| Compound | Symmetry | Case | Functional | Result |
|---|---|---|---|---|
| tetragonal calcium titanate | I4/mcm | uniaxial strain ∥ [100]: +2.4% | r2SCAN | energy relative to the unstrained cell 4.743 meV/atom; uniaxial stress, positive in tension 5.874 GPa |
| Sc2InGaO6 | R3 | +1.5% uniaxial strain along [11-20] | MACE-MPA-0 (machine-learned potential) | energy relative to the unstrained cell 1.640 meV/atom; uniaxial stress, positive in tension 2.982 GPa |
| Mg2Cd5Te7 | R3m | +0.75% biaxial strain in the (0001) plane | PET-MAD-S 1.6 (machine-learned potential) | energy relative to the unstrained cell 0.710 meV/atom; mean in-plane stress, positive in tension 0.433 GPa |
| cubic barium iron platinum oxide (Ba₂FePtO₆) | Fm-3m | biaxial ε∥ = +0.8%, (110) plane | MACE-MPA-0 (machine-learned potential) | energy relative to the unstrained cell 1.375 meV/atom; mean in-plane stress, positive in tension 2.015 GPa |
| orthorhombic Co-Ga-Al compound CoGaAl₂ | Cmcm | biaxial ε∥ = -2%, (010) plane | PET-OMat-S (machine-learned potential) | energy relative to the unstrained cell 6.124 meV/atom; mean in-plane stress, positive in tension -3.547 GPa |
| TiGeO4 | I-4 | +1.5% biaxial strain in the (001) plane, other dimensions held | MACE-MPA-0+D3(BJ) (machine-learned potential) | energy relative to the unstrained cell 0.840 meV/atom; mean in-plane stress, positive in tension 0.464 GPa |
| tetragonal Co-Al-Cu compound Co₅AlCu | I4mm | under biaxial strain of +1.6% in the (001) plane, other dimensions fixed | MACE-MPA-0 (machine-learned potential) | energy relative to the unstrained cell 6.107 meV/atom; mean in-plane stress, positive in tension 5.153 GPa |
| C10H24P2O4 | C2/m | +1% uniaxial strain along [001] | r2SCAN+D3(BJ) | energy relative to the unstrained cell 0.124 meV/atom; uniaxial stress, positive in tension -0.103 GPa |
| orthorhombic perovskite bismuth indate | Pna2₁ | uniaxial strain ∥ [010]: -1.6% | PET-OMAD-S (machine-learned potential) | energy relative to the unstrained cell 1.397 meV/atom; uniaxial stress, positive in tension -1.995 GPa |
| Ga7AlAs2Sb6 | Pm | +2.4% biaxial strain in the (001) plane | LDA | energy relative to the unstrained cell 8.059 meV/atom; mean in-plane stress, positive in tension 2.025 GPa |
| monoclinic Au-Cu compound Au₃Cu₇ | C2/m | uniaxial strain ∥ [100]: +1.2% | EAM (force field) | energy relative to the unstrained cell 0.752 meV/atom; uniaxial stress, positive in tension 1.500 GPa |
| SnGe3Se3Te | Amm2 | -1% biaxial strain in the (100) plane | PBEsol | energy relative to the unstrained cell 1.656 meV/atom; mean in-plane stress, positive in tension -1.051 GPa |